Computed values

PBEsol gives random vacancies on the Ti sublattice of TiC (titanium carbide) (#225) (5.8 defects per 100 lattice sites, i.e. 12% of the Ti sublattice) (remark: many defects may have changed form on relaxing; some light atoms bonded to each other) a density of 4.58 g/cm^3 and a volume change relative to the perfect crystal with the same number of lattice sites (uncertainty at least 0.5 percentage points) of -0.6 %.

r2SCAN gives interstitial F in amorphous In-Zn oxide (In:Zn = 1:3) (charge -1, as a fluoride ion, with F bonded to Zn at 2.02 Å, In at 2.19 Å) (remark: a learned potential made the glass) a maximum harmonic wavenumber ν̃_max of the defect atoms, host held fixed of 378 1/cm and an atoms-in-molecules (AIM) charge on that fluorine atom of -0.81 e.